Computed values

* K4SnGeSe2Te2 in Pm: BLYP (remark: doubtful: it includes the strain energy of another functional's geometry) mixing enthalpy with respect to P21/m K₂SnSeTe and P21/m K₂GeSeTe 0.723 meV/atom